Relaxed structures from a DFT study of interstitial O at the C core of the basal 90° Shockley partial in SiC (P63mc)

They can include metastable forms and reference structures, such as a clean host or a free molecule. Learned potentials proposed many of the starting structures, and made any amorphous part.

The defect in the dipole's cell (C448OSi448), relaxed in r2SCAN:
897
Lattice="19.5527 -20.1928 -1.5565 17.7566 20.1928 1.5522 0 0 12.3107" pbc="T T T"
Si 8.838 -2.439 -0.071
C 17.572 -17.967 -0.025
Si 19.364 -17.345 -0.024
C 19.451 -15.451 -0.022
Si 15.937 -14.795 -0.018
Si 21.241 -14.827 -0.024
C 15.969 -12.904 -0.015
C 21.282 -12.924 -0.02
Si 14.205 -12.274 -0.013
Si 19.512 -12.29 -0.018
Si 24.853 -12.321 -0.024
C 14.205 -10.399 -0.011
C 19.522 -10.398 -0.013
C 24.867 -10.408 -0.017
Si 12.43 -9.787 -0.011
Si 17.744 -9.767 -0.011
Si 23.086 -9.762 -0.015
Si 28.432 -9.772 -0.017
C 12.414 -7.912 -0.013
C 17.724 -7.874 -0.007
C 23.078 -7.85 -0.01
C 28.441 -7.841 -0.01
Si 8.878 -7.33 -0.02
Si 14.174 -7.28 -0.006
Si 19.494 -7.243 -0.008
Si 24.86 -7.205 -0.009
Si 30.233 -7.213 -0.019
C 8.877 -5.467 -0.033
C 14.134 -5.401 -0.001
C 19.442 -5.353 -0.004
C 24.832 -5.292 -0.003
C 30.259 -5.295 -0.024
Si 10.636 -4.853 -0.005
Si 5.403 -4.797 -0.021
Si 15.881 -4.748 0
Si 21.207 -4.709 -0.007
Si 32.078 -4.694 -0.016
Si 26.62 -4.624 0.03
C 10.603 -3.001 0.005
C 5.484 -2.922 -0.021
C 15.782 -2.856 0.008
C 21.094 -2.813 -0.008
C 32.158 -2.788 -0.023
Si 3.772 -2.232 -0.015
Si 14 -2.248 0.019
Si 19.277 -2.199 -0.001
Si 24.647 -2.119 0.012
Si 30.372 -2.111 -0.033
C 13.807 -0.363 0.048
C 3.951 -0.343 -0.018
C 19.07 -0.314 0.003
C 35.996 -0.306 -0.019
Si 5.803 0.234 0.03
C 26.566 -2.688 0.09
Si 12.016 0.242 0.113
Si 27.171 0.537 0.369
Si 25.083 0.535 1.404
C 20.223 -17.981 1.517
Si 22.033 -17.366 1.514
C 22.115 -15.468 1.515
C 16.803 -15.432 1.519
Si 23.917 -14.857 1.51
Si 18.582 -14.809 1.516
C 13.325 -12.88 1.526
C 18.622 -12.913 1.52
C 23.952 -12.944 1.516
Si 16.856 -12.282 1.523
Si 22.178 -12.3 1.519
C 11.549 -10.405 1.529
C 16.86 -10.398 1.526
C 22.192 -10.398 1.524
C 27.54 -10.42 1.522
Si 9.772 -9.8 1.528
Si 15.085 -9.775 1.529
Si 20.41 -9.765 1.526
Si 25.761 -9.763 1.523
C 9.765 -7.932 1.52
C 15.065 -7.891 1.531
C 20.394 -7.865 1.53
C 25.763 -7.839 1.528
Si 11.531 -7.321 1.529
Si 16.828 -7.257 1.532
Si 22.17 -7.23 1.529
Si 27.549 -7.195 1.533
C 11.512 -5.457 1.532
C 6.253 -5.445 1.521
C 16.778 -5.371 1.537
C 22.123 -5.334 1.532
C 27.557 -5.274 1.545
Si 8.015 -4.86 1.511
Si 13.247 -4.784 1.538
Si 18.533 -4.728 1.535
Si 23.896 -4.68 1.534
Si 29.383 -4.661 1.53
C 8.05 -2.991 1.508
C 2.882 -2.866 1.528
C 18.421 -2.834 1.539
C 23.781 -2.785 1.536
C 29.452 -2.763 1.529
Si 11.397 -2.303 1.542
Si 6.349 -2.248 1.517
Si 16.622 -2.218 1.549
Si 21.947 -2.177 1.535
Si 33.111 -2.176 1.519
C 6.536 -0.438 1.528
C 1.325 -0.318 1.533
C 21.702 -0.294 1.533
C 33.351 -0.283 1.492
Si 9.297 0.142 1.493
Si 3.138 0.294 1.532
Si 19.906 0.328 1.545
Si 35.151 0.334 1.512
Si 29.922 0.393 1.52
C 8.939 2.022 1.511
C 3.343 2.189 1.528
C 19.732 2.22 1.545
Si 10.745 2.722 1.546
Si 5.171 2.787 1.516
Si 21.475 2.866 1.542
Si 31.855 2.894 1.537
C 10.68 4.63 1.54
C 5.244 4.691 1.524
C 16.073 4.711 1.546
C 21.4 4.751 1.546
C 31.919 4.78 1.538
Si 7.055 5.283 1.511
Si 12.466 5.3 1.544
Si 17.843 5.355 1.545
Si 28.426 5.461 1.547
C 7.079 7.211 1.527
C 12.441 7.213 1.543
C 17.8 7.25 1.544
C 23.121 7.286 1.549
C 28.426 7.326 1.543
Si 10.652 7.84 1.538
Si 16.014 7.868 1.544
Si 21.344 7.89 1.545
Si 26.651 7.921 1.55
C 10.657 9.76 1.541
C 16.007 9.761 1.543
C 21.33 9.768 1.543
C 26.644 9.783 1.543
Si 14.229 10.397 1.543
Si 19.558 10.398 1.542
Si 24.868 10.392 1.543
C 14.25 12.303 1.544
C 19.571 12.288 1.541
C 24.866 12.262 1.538
Si 16.038 12.927 1.543
Si 21.345 12.904 1.539
C 16.091 14.821 1.543
C 21.386 14.784 1.538
Si 17.887 15.449 1.541
C 17.996 17.344 1.542
Si 16.248 17.992 1.541
C 13.17 -2.892 1.55
Si 27.661 -2.096 1.605
C 11.151 -0.417 1.625
C 16.411 -0.332 1.567
Si 14.595 0.284 1.598
C 14.391 2.175 1.56
C 30.08 2.288 1.554
C 24.913 2.387 1.552
Si 16.163 2.821 1.552
Si 26.663 2.993 1.601
C 26.666 4.849 1.573
Si 23.15 5.406 1.552
C 28.153 -0.242 1.735
C 8.888 -5.478 3.05
Si 8.896 -2.446 3.029
Si 24.688 -2.122 3.044
O 8.879 -0.657 3.009
C 30.814 -0.252 3.01
C 24.417 -0.239 3.001
Si 5.799 0.244 3.021
Si 32.557 0.359 3.044
C 6.059 2.143 3.049
Si 7.912 2.71 3.005
C 7.954 4.627 3.041
C 17.567 -17.965 3.054
Si 19.359 -17.342 3.053
C 19.448 -15.448 3.055
Si 15.947 -14.782 3.06
Si 21.237 -14.825 3.053
C 15.976 -12.896 3.063
C 21.28 -12.922 3.057
Si 14.208 -12.276 3.067
Si 19.51 -12.29 3.06
Si 24.853 -12.318 3.054
C 14.207 -10.402 3.068
C 19.52 -10.397 3.065
C 24.867 -10.405 3.061
Si 12.433 -9.793 3.067
Si 17.743 -9.768 3.067
Si 23.085 -9.761 3.063
Si 28.432 -9.769 3.063
C 12.419 -7.923 3.065
C 17.722 -7.875 3.071
C 23.078 -7.85 3.067
C 28.441 -7.839 3.072
Si 8.884 -7.34 3.059
Si 14.176 -7.283 3.069
Si 19.492 -7.244 3.07
Si 24.86 -7.205 3.067
Si 30.233 -7.213 3.073
C 14.137 -5.405 3.073
C 19.439 -5.354 3.074
C 24.834 -5.295 3.069
C 30.26 -5.295 3.081
Si 10.642 -4.858 3.07
Si 5.408 -4.793 3.061
Si 15.881 -4.747 3.077
Si 21.205 -4.711 3.072
Si 32.085 -4.702 3.069
Si 26.623 -4.626 3.074
C 10.628 -2.979 3.09
C 5.494 -2.914 3.065
C 15.779 -2.854 3.085
C 21.088 -2.818 3.073
C 32.177 -2.807 3.071
C 26.574 -2.692 3.077
Si 13.989 -2.25 3.097
Si 3.779 -2.231 3.068
Si 19.273 -2.201 3.078
Si 30.409 -2.115 3.065
C 3.967 -0.34 3.086
C 19.06 -0.316 3.077
C 35.987 -0.304 3.062
Si 0.49 0.319 3.074
Si 17.264 0.311 3.093
Si 22.563 0.359 3.05
C 11.677 2.107 3.108
C 17.08 2.203 3.087
C 22.36 2.247 3.083
C 32.705 2.254 3.069
C 27.526 2.377 3.146
Si 13.465 2.778 3.101
Si 18.834 2.844 3.082
Si 24.075 2.931 3.102
Si 34.48 2.87 3.066
Si 29.275 2.999 3.089
C 13.38 4.674 3.086
C 18.746 4.73 3.083
C 24.033 4.803 3.101
C 29.299 4.852 3.08
Si 9.756 5.264 3.072
Si 15.161 5.332 3.085
Si 20.505 5.375 3.084
Si 25.785 5.448 3.107
Si 31.069 5.437 3.078
C 9.758 7.194 3.078
C 15.123 7.235 3.083
C 20.466 7.264 3.083
C 25.771 7.315 3.092
Si 7.977 7.85 3.07
Si 13.333 7.852 3.082
Si 18.686 7.879 3.082
Si 23.996 7.908 3.087
Si 29.31 7.922 3.083
C 13.331 9.759 3.082
C 18.673 9.766 3.081
C 23.984 9.775 3.081
Si 11.552 10.41 3.08
Si 16.899 10.398 3.081
Si 22.212 10.396 3.081
C 11.567 12.335 3.083
C 16.918 12.296 3.081
C 22.217 12.276 3.079
Si 13.364 12.946 3.081
Si 18.699 12.92 3.08
Si 23.989 12.878 3.076
C 13.408 14.846 3.08
C 18.75 14.808 3.08
Si 20.536 15.435 3.078
Si 15.218 15.464 3.08
C 15.321 17.362 3.078
Si 18.903 17.98 3.081
C 13.723 -0.369 3.155
Si 11.85 0.209 3.211
Si 27.874 0.564 3.44
Si 8.392 0.189 4.483
Si 29.966 0.54 4.467
C 8.802 2.042 4.52
C 20.22 -17.978 4.589
Si 22.027 -17.359 4.588
C 22.113 -15.464 4.59
C 16.8 -15.434 4.598
Si 23.914 -14.852 4.586
Si 18.58 -14.81 4.596
C 13.323 -12.888 4.605
C 18.621 -12.913 4.599
C 23.951 -12.941 4.592
Si 16.856 -12.281 4.603
Si 22.177 -12.298 4.596
C 11.551 -10.408 4.607
C 16.86 -10.397 4.606
C 22.191 -10.397 4.601
C 27.539 -10.419 4.599
Si 9.774 -9.807 4.605
Si 15.085 -9.774 4.607
Si 20.41 -9.763 4.604
Si 25.761 -9.761 4.601
C 9.769 -7.944 4.596
C 15.064 -7.89 4.61
C 20.395 -7.862 4.608
C 25.761 -7.837 4.606
Si 11.534 -7.33 4.603
Si 16.827 -7.257 4.61
Si 22.173 -7.227 4.607
Si 27.544 -7.186 4.612
C 6.26 -5.453 4.596
C 11.52 -5.468 4.604
C 16.777 -5.372 4.615
C 22.129 -5.329 4.609
C 27.535 -5.25 4.624
Si 8.025 -4.872 4.588
Si 13.259 -4.802 4.618
Si 18.533 -4.728 4.614
Si 23.907 -4.673 4.607
Si 29.338 -4.611 4.606
C 8.073 -2.998 4.56
C 2.879 -2.864 4.605
C 13.201 -2.92 4.633
C 18.421 -2.836 4.617
C 23.815 -2.769 4.599
C 29.335 -2.635 4.601
Si 6.377 -2.292 4.593
Si 16.623 -2.218 4.624
Si 21.959 -2.175 4.604
Si 33.121 -2.177 4.601
C 6.628 -0.395 4.609
C 1.343 -0.317 4.619
C 16.424 -0.332 4.631
C 21.705 -0.294 4.58
C 33.351 -0.284 4.598
Si 3.166 0.299 4.627
Si 19.908 0.327 4.603
Si 35.148 0.336 4.603
Si 25.123 0.385 4.6
C 3.357 2.19 4.614
C 14.412 2.177 4.632
C 19.729 2.22 4.619
C 24.96 2.285 4.633
C 30.138 2.391 4.617
Si 10.701 2.675 4.616
Si 5.191 2.779 4.604
Si 16.174 2.824 4.626
Si 21.469 2.866 4.619
Si 31.888 2.936 4.611
C 10.657 4.607 4.618
C 5.25 4.685 4.607
C 16.078 4.713 4.623
C 21.398 4.752 4.622
C 26.664 4.835 4.649
C 31.938 4.809 4.614
Si 7.057 5.287 4.592
Si 12.456 5.289 4.621
Si 17.846 5.357 4.622
Si 23.144 5.419 4.628
Si 28.426 5.449 4.63
C 7.079 7.213 4.606
C 12.436 7.208 4.62
C 17.802 7.251 4.621
C 23.117 7.294 4.625
C 28.427 7.319 4.624
Si 10.652 7.845 4.616
Si 16.016 7.869 4.62
Si 21.342 7.893 4.622
Si 26.653 7.918 4.628
C 10.657 9.764 4.618
C 16.007 9.763 4.62
C 21.329 9.77 4.62
C 26.645 9.78 4.62
Si 14.229 10.4 4.619
Si 19.558 10.399 4.62
Si 24.869 10.389 4.619
C 14.249 12.307 4.62
C 19.572 12.289 4.619
C 24.868 12.26 4.614
Si 16.038 12.928 4.619
Si 21.347 12.906 4.617
C 16.091 14.822 4.619
C 21.389 14.787 4.616
Si 17.887 15.451 4.618
C 17.994 17.347 4.619
Si 16.245 17.993 4.618
Si 11.438 -2.378 4.665
Si 27.382 -2.068 4.672
Si 14.617 0.285 4.652
Si 26.67 2.974 4.674
C 26.896 -0.235 4.798
C 11.046 -0.549 4.878
C 9.52 -0.568 5.646
C 17.57 -17.966 6.128
Si 19.36 -17.342 6.128
C 19.449 -15.449 6.133
Si 15.937 -14.796 6.137
Si 21.238 -14.824 6.131
C 15.97 -12.905 6.14
C 21.281 -12.921 6.135
Si 14.206 -12.275 6.143
Si 19.511 -12.289 6.138
Si 24.852 -12.317 6.132
C 14.206 -10.401 6.146
C 19.521 -10.397 6.142
C 24.866 -10.405 6.139
Si 12.431 -9.791 6.148
Si 17.744 -9.766 6.145
Si 23.085 -9.761 6.141
Si 28.432 -9.77 6.14
C 12.416 -7.918 6.149
C 17.723 -7.874 6.148
C 23.078 -7.849 6.145
C 28.441 -7.84 6.146
Si 8.884 -7.354 6.133
Si 19.493 -7.243 6.148
Si 24.86 -7.204 6.146
Si 30.233 -7.213 6.137
C 8.894 -5.504 6.117
C 30.258 -5.295 6.132
Si 5.404 -4.81 6.13
Si 21.207 -4.71 6.148
Si 32.078 -4.694 6.139
C 5.485 -2.927 6.117
C 21.095 -2.814 6.146
C 32.157 -2.788 6.131
Si 8.986 -2.395 6.05
Si 3.78 -2.239 6.142
Si 30.371 -2.111 6.122
C 24.239 -0.264 6.104
C 35.996 -0.305 6.134
C 30.634 -0.218 6.074
Si 0.482 0.322 6.142
Si 22.497 0.35 6.131
Si 32.487 0.37 6.115
C 32.692 2.256 6.147
Si 7.949 2.711 6.11
Si 34.475 2.867 6.147
C 7.96 4.631 6.128
Si 7.977 7.854 6.148
Si 14.175 -7.284 6.152
C 14.138 -5.406 6.16
C 19.442 -5.353 6.151
C 24.832 -5.291 6.152
Si 10.652 -4.896 6.157
Si 15.883 -4.75 6.158
Si 26.62 -4.623 6.185
C 10.667 -3.067 6.178
C 15.789 -2.859 6.166
C 26.566 -2.688 6.245
Si 14.008 -2.254 6.175
Si 19.278 -2.2 6.153
Si 24.647 -2.119 6.167
C 13.81 -0.366 6.196
C 4.04 -0.347 6.178
C 19.076 -0.314 6.153
Si 5.907 0.237 6.21
Si 12.013 0.223 6.249
Si 17.27 0.311 6.166
C 6.092 2.135 6.158
C 11.705 2.115 6.155
C 17.082 2.204 6.166
C 22.35 2.246 6.153
C 27.515 2.355 6.226
Si 13.481 2.793 6.161
Si 18.836 2.842 6.161
Si 24.069 2.935 6.155
Si 29.267 2.947 6.172
C 13.389 4.685 6.16
C 18.748 4.73 6.161
C 24.03 4.804 6.159
C 29.293 4.821 6.166
Si 9.761 5.274 6.15
Si 15.167 5.338 6.159
Si 20.506 5.375 6.162
Si 25.784 5.445 6.181
Si 31.063 5.426 6.156
C 9.759 7.201 6.154
C 15.127 7.238 6.159
C 20.466 7.263 6.161
C 25.771 7.313 6.169
Si 13.336 7.855 6.157
Si 18.686 7.88 6.16
Si 23.995 7.906 6.164
Si 29.311 7.922 6.16
C 13.334 9.76 6.157
C 18.673 9.766 6.158
C 23.985 9.773 6.159
Si 11.554 10.407 6.158
Si 16.899 10.398 6.159
Si 22.212 10.394 6.158
C 11.573 12.325 6.161
C 16.917 12.296 6.158
C 22.218 12.274 6.155
Si 13.367 12.943 6.161
Si 18.698 12.919 6.157
Si 23.991 12.872 6.153
C 13.414 14.843 6.162
C 18.749 14.808 6.156
Si 20.534 15.434 6.154
Si 15.22 15.463 6.159
C 15.326 17.361 6.158
Si 18.903 17.981 6.159
Si 27.171 0.537 6.524
Si 9.432 0.21 7.412
Si 8.027 -4.874 7.636
C 8.068 -3.029 7.563
C 33.348 -0.283 7.645
Si 25.083 0.535 7.56
C 8.987 2.098 7.584
C 20.218 -17.981 7.666
Si 22.026 -17.362 7.666
C 22.113 -15.466 7.668
C 16.803 -15.433 7.675
Si 23.915 -14.854 7.665
Si 18.581 -14.81 7.672
C 13.326 -12.881 7.682
C 18.622 -12.913 7.676
C 23.952 -12.943 7.67
Si 16.856 -12.282 7.679
Si 22.177 -12.299 7.674
C 11.55 -10.408 7.687
C 16.86 -10.398 7.682
C 22.192 -10.398 7.679
C 27.539 -10.421 7.678
Si 9.773 -9.805 7.685
Si 15.086 -9.776 7.686
Si 20.41 -9.765 7.682
Si 25.761 -9.763 7.679
C 9.767 -7.94 7.679
C 15.066 -7.892 7.689
C 20.394 -7.864 7.686
C 25.763 -7.839 7.684
Si 11.532 -7.325 7.694
Si 16.828 -7.258 7.689
Si 22.17 -7.23 7.685
Si 27.549 -7.195 7.689
C 6.254 -5.455 7.67
C 11.514 -5.464 7.704
C 16.779 -5.372 7.694
C 22.123 -5.335 7.688
C 27.557 -5.274 7.701
Si 13.248 -4.787 7.698
Si 18.535 -4.729 7.691
Si 23.896 -4.68 7.689
Si 29.383 -4.661 7.685
C 2.876 -2.873 7.674
C 13.182 -2.896 7.714
C 18.427 -2.835 7.694
C 23.781 -2.785 7.691
C 29.452 -2.763 7.684
Si 6.357 -2.364 7.662
Si 11.412 -2.311 7.708
Si 16.63 -2.218 7.703
Si 21.947 -2.177 7.69
Si 33.109 -2.177 7.674
C 1.323 -0.319 7.676
C 16.432 -0.332 7.711
C 21.702 -0.294 7.688
Si 3.128 0.3 7.678
Si 14.63 0.289 7.731
Si 19.907 0.328 7.699
Si 35.146 0.335 7.663
Si 29.922 0.393 7.675
C 3.341 2.192 7.679
C 14.403 2.18 7.709
C 19.732 2.22 7.701
C 30.08 2.288 7.71
C 24.912 2.387 7.707
Si 5.172 2.792 7.675
Si 10.769 2.761 7.679
Si 16.17 2.826 7.704
Si 21.475 2.866 7.697
Si 31.855 2.893 7.693
C 5.244 4.693 7.678
C 10.696 4.658 7.691
C 16.077 4.714 7.7
C 21.401 4.751 7.702
C 26.666 4.849 7.729
C 31.919 4.78 7.694
Si 7.054 5.293 7.668
Si 12.476 5.315 7.698
Si 17.846 5.357 7.699
Si 23.15 5.406 7.707
Si 28.427 5.46 7.702
C 7.078 7.217 7.683
C 12.447 7.223 7.697
C 17.802 7.251 7.699
C 23.121 7.285 7.704
C 28.427 7.325 7.699
Si 10.655 7.845 7.695
Si 16.016 7.87 7.699
Si 21.344 7.89 7.7
Si 26.652 7.918 7.706
C 10.657 9.764 7.697
C 16.007 9.763 7.698
C 21.33 9.767 7.697
C 26.645 9.779 7.699
Si 14.229 10.398 7.698
Si 19.558 10.397 7.697
Si 24.868 10.386 7.697
C 14.249 12.304 7.699
C 19.571 12.287 7.696
C 24.866 12.255 7.692
Si 16.038 12.927 7.698
Si 21.346 12.901 7.694
C 16.091 14.82 7.697
C 21.386 14.781 7.691
Si 17.886 15.448 7.695
C 17.993 17.343 7.695
Si 16.246 17.992 7.695
Si 27.661 -2.096 7.761
C 6.695 -0.523 7.815
C 11.191 -0.421 7.782
Si 26.663 2.992 7.756
C 28.153 -0.242 7.891
C 8.166 -0.51 8.531
Si 8.798 -2.307 9.11
Si 7.94 2.698 9.137
C 17.567 -17.966 9.209
Si 19.36 -17.344 9.208
C 19.448 -15.45 9.211
Si 15.948 -14.782 9.216
Si 21.238 -14.826 9.209
C 15.976 -12.897 9.219
C 21.281 -12.923 9.213
Si 14.208 -12.276 9.222
Si 19.51 -12.29 9.216
Si 24.856 -12.324 9.21
C 14.207 -10.402 9.225
C 19.521 -10.398 9.22
C 24.869 -10.409 9.216
Si 12.432 -9.791 9.226
Si 17.743 -9.768 9.223
Si 23.086 -9.763 9.219
Si 28.432 -9.771 9.22
C 12.419 -7.921 9.228
C 17.723 -7.875 9.227
C 23.079 -7.851 9.223
C 28.441 -7.84 9.228
Si 8.881 -7.335 9.212
Si 14.176 -7.282 9.228
Si 19.493 -7.245 9.226
Si 24.861 -7.206 9.223
Si 30.233 -7.213 9.229
C 8.878 -5.476 9.195
C 14.138 -5.402 9.233
C 19.441 -5.355 9.23
C 24.834 -5.295 9.224
C 30.26 -5.296 9.236
Si 5.399 -4.817 9.215
Si 10.614 -4.822 9.218
Si 15.883 -4.747 9.234
Si 21.206 -4.711 9.227
Si 32.085 -4.702 9.225
Si 26.623 -4.626 9.23
C 5.475 -2.943 9.207
C 10.568 -2.926 9.226
C 15.787 -2.855 9.242
C 21.089 -2.818 9.229
C 32.177 -2.807 9.227
C 26.574 -2.692 9.233
Si 3.763 -2.25 9.212
Si 14.005 -2.244 9.248
Si 19.275 -2.201 9.234
Si 24.688 -2.122 9.2
Si 30.409 -2.115 9.221
C 3.925 -0.353 9.216
C 19.061 -0.316 9.233
C 30.814 -0.252 9.165
C 35.979 -0.304 9.21
C 24.416 -0.239 9.157
Si 5.712 0.233 9.222
Si 0.476 0.319 9.218
Si 17.267 0.311 9.247
Si 22.562 0.359 9.206
Si 32.557 0.359 9.199
C 6.056 2.125 9.191
C 11.695 2.126 9.241
C 17.08 2.204 9.243
C 22.359 2.246 9.238
C 32.705 2.254 9.225
Si 13.476 2.794 9.25
Si 18.834 2.844 9.238
Si 34.48 2.869 9.221
Si 29.276 2.999 9.245
C 7.956 4.623 9.188
C 13.389 4.685 9.239
C 18.747 4.731 9.238
C 29.299 4.852 9.236
Si 9.759 5.266 9.225
Si 15.166 5.338 9.241
Si 20.506 5.375 9.239
Si 31.069 5.437 9.233
C 9.759 7.195 9.232
C 15.126 7.239 9.238
C 20.466 7.264 9.239
C 25.771 7.314 9.249
Si 7.978 7.848 9.228
Si 13.335 7.856 9.239
Si 18.686 7.879 9.238
Si 23.996 7.907 9.243
Si 29.311 7.921 9.239
C 13.332 9.761 9.238
C 18.673 9.765 9.236
C 23.984 9.773 9.237
Si 11.552 10.411 9.237
Si 16.898 10.398 9.237
Si 22.211 10.393 9.236
C 11.567 12.335 9.239
C 16.917 12.295 9.236
C 22.216 12.272 9.233
Si 13.364 12.946 9.237
Si 18.697 12.917 9.235
Si 23.989 12.871 9.23
C 13.407 14.846 9.236
C 18.748 14.805 9.233
Si 20.532 15.427 9.23
Si 15.217 15.463 9.235
C 15.319 17.362 9.232
Si 18.898 17.977 9.23
C 13.793 -0.359 9.275
Si 11.979 0.241 9.287
C 27.526 2.377 9.302
Si 24.074 2.931 9.257
C 24.033 4.803 9.257
Si 25.785 5.447 9.263
Si 27.874 0.564 9.596
Si 8.251 0.149 10.335
Si 29.967 0.539 10.623
C 20.221 -17.982 10.745
Si 22.029 -17.365 10.743
C 22.114 -15.468 10.745
Si 23.916 -14.857 10.74
C 23.952 -12.945 10.747
Si 8.009 -4.855 10.721
C 8.029 -2.995 10.68
Si 6.336 -2.295 10.747
C 6.504 -0.411 10.75
C 21.703 -0.294 10.738
C 8.788 2.025 10.671
C 16.801 -15.435 10.753
Si 18.581 -14.812 10.752
C 13.321 -12.887 10.761
C 18.622 -12.914 10.755
Si 16.856 -12.282 10.758
Si 22.178 -12.3 10.751
C 11.548 -10.405 10.763
C 16.86 -10.397 10.762
C 22.192 -10.399 10.757
C 27.539 -10.423 10.755
Si 9.772 -9.798 10.762
Si 15.086 -9.774 10.763
Si 20.411 -9.764 10.759
Si 25.762 -9.764 10.756
C 9.764 -7.93 10.755
C 15.065 -7.889 10.766
C 20.396 -7.863 10.763
C 25.762 -7.838 10.762
Si 11.527 -7.311 10.757
Si 16.828 -7.257 10.766
Si 22.173 -7.228 10.762
Si 27.544 -7.187 10.767
C 6.25 -5.456 10.752
C 11.504 -5.44 10.756
C 16.778 -5.372 10.771
C 22.13 -5.329 10.765
C 27.535 -5.251 10.779
Si 13.25 -4.791 10.77
Si 18.534 -4.728 10.77
Si 23.907 -4.673 10.762
Si 29.338 -4.611 10.762
C 2.875 -2.871 10.756
C 13.184 -2.903 10.782
C 18.422 -2.835 10.774
C 23.815 -2.769 10.755
C 29.335 -2.636 10.757
Si 11.412 -2.364 10.783
Si 16.626 -2.217 10.781
Si 21.958 -2.175 10.76
Si 33.122 -2.178 10.757
Si 27.382 -2.068 10.827
C 1.312 -0.319 10.758
C 16.428 -0.331 10.79
C 33.351 -0.285 10.754
Si 3.116 0.296 10.767
Si 14.626 0.291 10.808
Si 19.904 0.327 10.762
Si 35.149 0.334 10.759
Si 25.123 0.385 10.756
C 3.345 2.188 10.756
C 14.407 2.181 10.789
C 19.727 2.22 10.776
C 24.96 2.285 10.788
C 30.139 2.39 10.773
Si 10.688 2.66 10.758
Si 5.184 2.778 10.753
Si 16.172 2.825 10.783
Si 21.468 2.866 10.775
Si 31.889 2.936 10.767
Si 26.67 2.974 10.83
C 10.656 4.598 10.768
C 5.249 4.683 10.755
C 16.078 4.714 10.779
C 21.398 4.752 10.778
C 26.663 4.835 10.804
C 31.939 4.809 10.77
Si 7.063 5.265 10.751
Si 12.454 5.287 10.775
Si 17.846 5.357 10.778
Si 23.144 5.419 10.784
Si 28.426 5.449 10.785
C 7.082 7.201 10.764
C 12.436 7.206 10.775
C 17.802 7.251 10.777
C 23.117 7.293 10.781
C 28.426 7.318 10.78
Si 10.651 7.841 10.773
Si 16.016 7.869 10.777
Si 21.342 7.893 10.778
Si 26.652 7.919 10.785
C 10.657 9.761 10.775
C 16.007 9.763 10.776
C 21.328 9.769 10.776
C 26.645 9.781 10.778
Si 14.229 10.399 10.776
Si 19.557 10.397 10.775
Si 24.868 10.389 10.775
C 14.249 12.306 10.776
C 19.569 12.285 10.774
C 24.866 12.26 10.77
Si 16.038 12.927 10.775
Si 21.343 12.899 10.772
C 16.09 14.821 10.774
C 21.381 14.777 10.769
Si 17.885 15.449 10.772
C 17.992 17.345 10.77
Si 16.242 17.992 10.771
C 11.239 -0.427 10.881
C 9.812 -0.525 11.042
C 26.896 -0.235 10.954
C 8.993 -0.63 12.197
C 30.636 -0.219 12.23
C 24.239 -0.264 12.26
Si 0.483 0.318 12.302
Si 17.26 0.311 12.33
Si 22.497 0.35 12.287
Si 32.49 0.369 12.272
C 6.057 2.132 12.296
C 11.687 2.118 12.318
C 17.077 2.203 12.324
C 22.35 2.246 12.309
C 32.694 2.255 12.303
Si 7.924 2.638 12.265
Si 13.47 2.792 12.319
Si 18.834 2.841 12.318
Si 24.069 2.935 12.311
Si 29.268 2.948 12.328
Si 34.477 2.866 12.303
C 7.961 4.591 12.294
C 13.384 4.682 12.316
C 18.746 4.729 12.317
C 24.03 4.805 12.315
C 29.293 4.821 12.322
Si 9.754 5.252 12.305
Si 15.164 5.336 12.316
Si 20.505 5.374 12.318
Si 25.784 5.446 12.336
Si 31.062 5.426 12.311
C 9.758 7.188 12.31
C 15.125 7.236 12.315
C 20.466 7.263 12.317
C 25.771 7.313 12.325
Si 7.978 7.846 12.303
Si 13.333 7.851 12.313
Si 18.685 7.879 12.316
Si 23.995 7.908 12.32
Si 29.31 7.924 12.316
C 13.333 9.757 12.313
C 18.673 9.765 12.315
C 23.985 9.775 12.315
Si 11.554 10.405 12.314
Si 16.898 10.397 12.315
Si 22.211 10.394 12.314
C 11.573 12.323 12.316
C 16.916 12.295 12.314
C 22.216 12.273 12.311
Si 13.367 12.943 12.317
Si 18.697 12.918 12.313
Si 23.988 12.873 12.309
C 13.414 14.842 12.318
C 18.747 14.806 12.311
Si 20.532 15.43 12.31
Si 15.221 15.463 12.314
C 15.327 17.361 12.314
Si 18.897 17.978 12.311
C 27.515 2.355 12.381
